DFT results

When a (110) slab of MnPd7 intermetallic (Fm-3m) is calculated with r2SCAN meta-GGA, the E_surf is 1.78 J m⁻².

When B20 RuGe is calculated with r2SCAN meta-GGA, the r2SCAN phonon thermal conductivity in the a direction at 300 K from Boltzmann transport theory is 8.95 W/m·K, the lattice contribution to the thermal conductivity along b at 300 K (Boltzmann transport, r2SCAN meta-GGA) is 8.95 W/m·K, the c-axis phonon thermal conductivity κ_ph at T = 300 K (Boltzmann transport equation, r²SCAN meta-GGA) is 8.95 W/m·K, the phonon MFP at 50% of cumulative κ_L at 300 K from the Boltzmann transport equation with r2SCAN is 33.7 nm, the isotope-pure κ_ph at T = 300 K, averaged over directions (BTE, r2SCAN) is 9.33 W/m·K and the relative weight of four-phonon processes in the scattering of heat-conducting phonons at 300 K (r2SCAN Boltzmann transport) is 4.4 %.

When BaCuInF7 (C2/c) is calculated with r2SCAN+U, the shear modulus μ is 27 GPa and the elastic modulus is 69 GPa.

When LiSrBi intermetallic (Pnma) is calculated with G0W0@r2SCAN, with spin-orbit coupling where it matters, at 300 K, the m*_DOS (holes, G0W0) is 0.21 m_0.

When a (01-12) slab of magnesium indium sulfide (MgIn5S8) (R-3m) is calculated with r2SCAN meta-GGA, the E_surf is 0.34 J m⁻².

When Zr3Fe8Sn intermetallic (R3m) is calculated with r2SCAN+DMFT at 600 K with a fixed double counting, paramagnetic, from the conductivity under 0.5 eV, the DMFT plasma frequency from the optical conductivity below 0.5 eV is 4.23 eV.

When wurtzite-stannite CZTS (temperature: 300, bands: hse06, doping: 19) is calculated with Boltzmann transport with scattering in proportion to the density of states (r2SCAN's bands fitted to HSE06's, with spin-orbit coupling), the thermopower at n = 10¹⁹ cm⁻³ and T = 300 K with a scattering rate proportional to the density of states is -71 μV/K and the S (p = 10¹⁹ cm⁻³, T = 300 K, 1/τ ∝ DOS) is 232 μV/K.

When double perovskite calcium magnesium tungstate is calculated with r2SCAN meta-GGA, the r2SCAN phonon thermal conductivity in the a direction at 300 K from Boltzmann transport theory is 5.09 W/m·K, the lattice contribution to the thermal conductivity along b at 300 K (Boltzmann transport, r2SCAN meta-GGA) is 4.67 W/m·K, the c-axis phonon thermal conductivity κ_ph at T = 300 K (Boltzmann transport equation, r²SCAN meta-GGA) is 5.26 W/m·K, the phonon MFP at 50% of cumulative κ_L at 300 K from the Boltzmann transport equation with r2SCAN is 36.5 nm, the isotope-pure κ_ph at T = 300 K, averaged over directions (BTE, r2SCAN) is 5.12 W/m·K and the relative weight of four-phonon processes in the scattering of heat-conducting phonons at 300 K (r2SCAN Boltzmann transport) is 6.7 %.